First-principles data

RPBE//rev-vdW-DF2 predicts that the reaction MoHCp(CO)3* + H* → MoCp(CO)3* + H2* on Mo(110) precovered with 11.4 H per nm² (1.75 nm² cell) (remark: it may split as it lands; the barrier may be far too high, as the path may not begin at the reactant's lowest pose; only an estimate, as no saddle converged) has an activation barrier from reactants adsorbed at infinite separation of 0.74 eV.
r2SCAN molecular dynamics gives the recoil ejection of InF from the surface of fluorinated bixbyite In2O3(111), with 10.1 F per nm² (kick along the outward normal to the group InF as a whole with ligands that it shared with its neighbours, which has 2 In-O, 3 In-F and 1 F-In bonds to the surface and whose In lies 1.32 Å below the highest atom, 1.78 nm² cell at 0 K) (remark: not checked against measurements; it probably comes clear as an ion, and the cost of making it neutral is counted; the threshold for a recoil of one of its atoms alone could be quite different) a threshold recoil energy for ejection of In as InF$_{4}$ of 11.7 eV.